Computed values

H2O on unpassivated amorphous InGaZnO4, coverage 0.86 per nm², intact
functional: rev-vdW-DF2//r2SCAN+rVV10
remark: not checked against measurements; one small patch, and a learned potential made the glass; at best metastable, as a reacted form is lower in r2SCAN+rVV10
adsorption energy (negative if bound): -1.26 eV

baddeleyite-type hafnium(IV) oxide, Be_Hf, net spin 1 μB at charge -1 and 0 μB at charge -2
functional: HISS
remark: it has rearranged away from the named sites; one charge is never the lowest (negative U); such values missed their lab check
emission width at 0 K (electron capture at charge -1): 0.59 eV

dimerized Si(100) (2×1) with a monolayer of Cl, one on each dimer atom, F atom (bonded to Hf; F-Hf 1.96 Å) of intact adsorbed HfF4, coverage 0.85 per nm²
functional: r2SCAN on r2SCAN+rVV10 geometries
remark: at best metastable, as a reacted form is lower
Bader charge of F (ground state): -0.76 e
Bader charge of F (with the core hole, counting its charge): -0.03 e
adsorbate's gain of Bader electrons with the core hole (which overstates the charge transfer): 0.14

amorphous SiO2 surface with an OH density of 4.1 nm⁻², reaction [C4H9O3P]H* + Hf(OtBu)4 → [C4H9O3P]Hf(OtBu)3* + tBuOH (Hf(OtBu)4 = tetrakis(tert-butoxo)hafnium) at a full inhibitor layer of butylphosphonic acid (bound by BuPO3H2 + OH* → PC4H10O3* + H2O; 3.4 per nm²), 1.45 nm² cell
functional: HSE06-D3(BJ)//r2SCAN+rVV10
remark: not checked against measurements; a chelated product may be lower; one patch of a glass that a learned potential made; the slab has a lower form
reaction energy (from the separated reactants to the adsorbed products): -0.45 eV
reaction energy (from the separated reactants to the separated products): -0.96 eV

Ru(0001) surface with a monolayer of hydrogen adsorbed at fcc hollow sites, C atom (bonded to H, C and N; one of 2 alike) of intact adsorbed 1,3-dimethylimidazol-2-ylidene, coverage 0.99 per nm²
functional: r2SCAN ΔSCF on r2SCAN+rVV10 geometries
remark: its lab check passed, but had no case like this; at best metastable, as a reacted form is lower; the hole is probably overscreened in this small cell; a charge-transfer final state, so the main line may lie higher
core-level C 1s binding energy (from the Fermi level, calibrated to one measured line): 285.95 eV

amorphous InGaZnO_x (In/Ga/Zn molar ratio 1/3/2), Ga atom (neighbours O at 1.81, 1.84, 1.86 and 1.87 Å; nearest metal Ga at 3.11 Å; 4.71 Å from the defect) at an O vacancy holding one H (charge 0; as H on metal; the missing O was bonded to 2 Ga and 1 Zn; nearest metals Ga at 1.6 Å, Ga at 1.9 Å, Zn at 2.2 Å, Ga at 3.2 Å and Ga at 3.3 Å)
functional: DFT-r2SCAN
remark: not checked against measurements; a learned potential made the glass; this method's Ga and In couplings were 30 to 70% too small in two measured radicals; the isotropic part lacks core polarization; this form is never the stable one in HSE06
isotropic ⁶⁹Ga hyperfine coupling: 49.6 MHz
principal ⁶⁹Ga hyperfine value (smallest in size): 47.1 MHz
principal ⁶⁹Ga hyperfine value (middle in size): 47.7 MHz
principal ⁶⁹Ga hyperfine value (largest in size): 54.0 MHz

pristine Mo(110), reaction benzaldehyde → C7H5O* + H* (by C-H scission), 1.12 nm² cell
functional: r2SCAN+rVV10
Bader charge of the reacting C atom at the transition state: 0.31 e
Bader charge of the reacting H atom at the transition state: -0.18 e

gas-phase dissociation GaMe2(OCH2CF3) → GaMe(OCH2CF3) + CH3
functional: PBE0-D3(BJ)//ωB97X-D3(BJ)
remark: not checked against measurements
bond dissociation energy at 0 K: 3.12 eV

wurtzite zinc monoxide, As_Zn, charge +3, no free-carrier scattering, 1e20 defects/cm³, 300 K, relaxation-time approximation
functional: r2SCAN + T-matrix and Boltzmann transport
remark: this method missed its lab check on dopants that give free carriers; the defect's scattering is probably a little low
phonon frequency (below which 50% of the heat is carried): 1.6 THz
phonon mean free path (below which 50% of the heat is carried): 150 nm

gaseous nPrSH, name: 1-propanethiol
functional: binary-encounter-Bethe (BEB) theory on Hartree-Fock orbitals with an ωB97M-V threshold
remark: not checked against measurements
total electron-impact ionization cross section at 70 eV: 12.0 Å²
total electron-impact ionization cross section at 100 eV: 11.6 Å²
total electron-impact ionization cross section at 200 eV: 9.00 Å²
total electron-impact ionization cross section at 500 eV: 5.18 Å²
total electron-impact ionization cross section at 1000 eV: 3.12 Å²

zinc-blende BP in F-43m, O on P's site, charge -1, O relaxed off the site, no free-carrier scattering, 1e20 defects/cm³
functional: r2SCAN + T-matrix and Boltzmann transport
remark: this method missed its lab check on dopants that give free carriers
mean phonon-defect scattering rate from the mass change alone (1.5 THz): 0.0079 ns⁻¹
mean phonon-defect scattering rate from the mass change alone (2 THz): 0.025 ns⁻¹
mean phonon-defect scattering rate from the mass change alone (3 THz): 0.13 ns⁻¹
mean phonon-defect scattering rate from the mass change alone (4 THz): 0.42 ns⁻¹
mean phonon-defect scattering rate from the mass change alone (6 THz): 2.5 ns⁻¹
mean phonon-defect scattering rate from the mass change alone (8 THz): 12 ns⁻¹

orthorhombic YF3 in Pnma, Ge on Y's site
functional: DFT-HSE06
remark: the carriers may be the host's own; a charge may not be stable; the host's gap may be too narrow; this method missed its lab check
transition level above valence band (-2/-3): 9.39 eV
transition level below conduction band (-2/-3): 0.87 eV

polar orthorhombic (Pca21) Hf0.5Zr0.5O2 with Gd on 6.25% of the cation sites, Ge on 3.12% of the cation sites and compensating vacancies on 1.56% of the O sites, stress-free, one quasi-random Zr15Hf14Gd2GeO63 cell, uniform polarization reversal with the polar and spacer layers swapping roles
functional: DFT (LDA)
remark: the same calculation in r2SCAN+rVV10 missed its lab check; real films switch at far lower fields
intrinsic coercive field from the path's steepest slope (forward): 9.3 MV/cm
intrinsic coercive field from the path's steepest slope (backward): 7.8 MV/cm

bare Cu(110), reaction aniline → NHPh* + H* (by N-H scission), 1.08 nm² cell
functional: rev-vdW-DF2//r2SCAN+rVV10
remark: r2SCAN+rVV10 missed its lab check on barriers
activation barrier (from the adsorbed state): 1.25 eV
transition-state energy (relative to the separated reactants): 0.03 eV

Cl on O's site in amorphous Ga-Zn oxide (Ga:Zn = 2:1), charge +1, as a chloride ion, with Cl bonded to Ga at 2.27 Å, Zn at 2.36 Å, Ga at 2.57 Å, Zn at 2.83 Å
functional: DFT-r2SCAN
remark: a learned potential made the glass
highest harmonic wavenumber of the defect's atoms, with the host held: 332 cm-1
Bader charge of that Cl: -0.64 e

ZrCp(NMe2)3 adsorbed on TiN(111), with a full layer of NH in the places of the next N, coverage 0.68 per nm², intact
functional: rev-vdW-DF2
remark: not checked against measurements; an idealized termination
adsorption energy (negative if bound): -0.74 eV